{"compound": "Ti3PtSi4", "space_group": "Pm", "system": "neutral Ti vacancy (site 2 of 3), 32-atom cell", "method": "vdW-DF2", "density of electronic states g(E) within roughly 0.4 eV on either side of the Fermi level [states/eV per atom]": 0.592}
{"compound": "Mg₂OS", "space_group": "Pmmn", "system": "As atom occupying a S lattice site, 1 in 8", "method": "PBEsol", "substitutional energy [eV]": 3.3}
{"compound": "(001)-oriented TaSn surface", "space_group": "P2₁3", "system": "10.8 Å film", "method": "PBEsol", "workfunction [eV]": 4.1}
{"compound": "Nb₃In", "space_group": "P4/mmm", "system": "neutral Nb monovacancy (14-fold site), 32-atom cell", "method": "HSE06", "density of electronic states g(E) within roughly 0.4 eV on either side of the Fermi level [states/eV per atom]": 0.533}
{"compound": "Ca₂InGaPN", "space_group": "Imm2", "method": "PBEsol", "enthalpy of formation [eV per atom]": -0.6}
{"compound": "CdAc₂O₄", "space_group": "Fmmm", "method": "HSE06", "mass per unit volume [g/cm^3]": 8.918, "average nearest-neighbor distance [Å]": 2.228, "mean interatomic distance between cadmium and its 4 nearest neighbouring atoms [Å]": 2.124}
{"compound": "Cr3Si4", "space_group": "I4/mmm", "system": "Al substituting for Si (next to 6 Cr and 4 Si), 1 in 20", "method": "PBEsol+DMFT", "maximum dynamically screened moment of a d shell in the paramagnetic state [μB]": 0.183, "largest equal-time local magnetic moment of any d shell [μB]": 1.901}
{"compound": "(110)-oriented Sc₂RuIn surface", "space_group": "P4/mmm", "system": "4.6 Å film", "method": "PBEsol+DMFT", "maximum dynamically screened moment of a d shell in the paramagnetic state [μB]": 0.030, "largest equal-time local magnetic moment of any d shell [μB]": 1.473, "effective mass enhancement": 1.035}